Simulation summary

Q: What does HSE12s give for FeCo₂PtN (P4/mmm) (at 12 gigapascals)?
A: The highest spin moment of any atom is 3.433 μ_B.

Q: What does mTASK give for zircon GdVO₄ (biaxially strained by +1.5% in the (100) plane)?
A: The highest spin moment of any atom is 6.778 μ_B.

Task: estimate the r2SCAN result for Li₂MnCl₄ (I-4) (spin-parallel state).
Answer: highest spin moment of any atom 4.373 μ_B

Q: What does HSE06 give for K2NaUCl6 (Fm-3m)?
A: The highest spin moment of any atom is 2.667 μ_B.

Q: What does optB86b-vdW give for Rh₄CoSi₂ (R-3m) (120-degree spiral spin configuration)?
A: The highest spin moment of any atom is 1.618 μ_B.

Q: What does TASK give for Pb₂MnWO₆ (Fm-3m)?
A: The highest spin moment of any atom is 4.573 μ_B.

Q: What does HSE06 give for Cr₄MoN₃ (P6₃/mmc) (remark: not the ground state; doubtful)?
A: The highest spin moment of any atom is 2.898 μ_B.

Q: What does PBE0 give for monoclinic GdNbO₄ (-2% uniaxial strain parallel to [010])?
A: The highest spin moment of any atom is 6.940 μ_B.

Q: What does HISS give for TiNb₃S₄Se₄ (P3m1) (at 3 gigapascals)?
A: The highest spin moment of any atom is 0.637 μ_B.

Q: What does r2SCAN give for Hf₂CrMoN₂ (Amm2) (remark: doubtful: differences from other cells or methods may come from unequal k-meshes, smearings or other settings)?
A: The highest spin moment of any atom is 2.287 μ_B.

Task: estimate the LDA result for Mn3B7O13Br (F-43c) (spins up-up-down).
Answer: highest spin moment of any atom 4.567 μ_B and energy relative to the ferromagnetically initialized state -2.718 meV per Mn atom

Task: estimate the PBEsol+SOC result for Rb2NaFeBr6 (Fm-3m) (remark: not the ground state).
Answer: highest spin moment of any atom 3.762 μ_B and maximum on-site orbital magnetic moment (absolute value) 0.066 μ_B